First-principles data

We ran LAK on r²SCAN geometries on an O atom (bonded to 2 In and 1 Zn at 1.93 to 2.06 Å) in a-InGaZnO4 (cooling rate 3 K/ps) (defect-free, melt-quenched sample 1) (remark: such values missed their lab check; a learned potential made the glass) and found that its ¹⁷O quadrupole coupling C_Q (eQV_zz/h) is 4.64 MHz.
When an O atom (bonded to 2 In, 1 Ga and 1 Zn; 3.63 Å from the defect) at interstitial H (charge -1; as a hydroxyl; nearest metals Zn at 2.1 Å, Zn at 2.3 Å, Ga at 2.3 Å, In at 2.7 Å and In at 3.0 Å) in amorphous indium gallium zinc oxide with an atomic ratio of In:Ga:Zn = 2:1:1 is calculated with LAK on r²SCAN geometries (remark: such values missed their lab check; a learned potential made the glass; it may ionize in a larger cell; metals trap two of the electrons, and in HSE06 such forms are almost never as stable as charge +1), the ¹⁷O quadrupole coupling C_Q (eQV_zz/h) is -2.31 MHz.
We ran LAK on r²SCAN geometries on an O atom (bonded to 4 In at 2.14 to 2.29 Å) in am-In2O3 (defect-free, melt-quenched sample 3) (remark: such values missed their lab check; a learned potential made the glass) and found that its ¹⁷O quadrupole coupling C_Q (eQV_zz/h) is -1.81 MHz.
When an O atom (bonded to 2 Ga and 1 Zn; 3.44 Å from the defect) at an O vacancy (charge 0; the missing O was bonded to 1 In, 1 Ga and 2 Zn; nearest metals Zn at 1.8 Å, Ga at 2.1 Å, In at 2.5 Å, Zn at 2.6 Å and Zn at 2.9 Å) in amorphous In-Ga-Zn oxide (In:Ga:Zn = 1:1:2) is calculated with HSE06 on r²SCAN geometries (remark: such values missed their lab check; a learned potential made the glass), the ¹⁷O quadrupole coupling C_Q (eQV_zz/h) is 5.10 MHz.
When an O atom (bonded to 4 In; 2.59 Å from the defect) at an O vacancy holding two H (charge 0; as two H on metals; the missing O was bonded to 3 In and 1 Ga; nearest metals In at 2.2 Å, In at 2.2 Å, In at 2.2 Å, Ga at 2.3 Å and In at 3.1 Å) in amorphous indium gallium zinc oxide with an atomic ratio of In:Ga:Zn = 4:1:1 is calculated with LAK on r²SCAN geometries (remark: such values missed their lab check; a learned potential made the glass), the ¹⁷O quadrupole coupling C_Q (eQV_zz/h) is 2.79 MHz.
When an O atom (bonded to 2 In and 1 Zn; 3.42 Å from the defect) at interstitial H (charge +1; as a hydroxyl; nearest metals In at 2.5 Å, Zn at 2.5 Å, Zn at 2.5 Å, Ga at 2.7 Å and Ga at 3.0 Å) in amorphous indium gallium zinc oxide with an atomic ratio of In:Ga:Zn = 3:1:2 is calculated with LAK on r²SCAN geometries (remark: such values missed their lab check; a learned potential made the glass), the ¹⁷O quadrupole coupling C_Q (eQV_zz/h) is 5.76 MHz.
We ran HSE06 on r²SCAN geometries on an O atom (bonded to 2 In and 1 Ga; 3.80 Å from the defect) at an O vacancy (charge 0; the missing O was bonded to 3 In and 1 Zn; nearest metals In at 1.7 Å, In at 2.1 Å, Zn at 2.4 Å, In at 2.7 Å and Zn at 3.1 Å) in amorphous indium gallium zinc oxide with an atomic ratio of In:Ga:Zn = 4:2:3 (remark: such values missed their lab check; a learned potential made the glass; it may ionize in a larger cell) and found that its ¹⁷O quadrupole coupling C_Q (eQV_zz/h) is 5.37 MHz.
We ran LAK on r²SCAN geometries on an O atom (bonded to 1 In, 1 Ga and 1 Zn at 1.83 to 2.08 Å) in amorphous indium gallium zinc oxide with an atomic ratio of In:Ga:Zn = 1:1:4 (defect-free, melt-quenched sample 1) (remark: such values missed their lab check; a learned potential made the glass; the sign means little, as η is near 1) and found that its ¹⁷O quadrupole coupling C_Q (eQV_zz/h) is 3.82 MHz.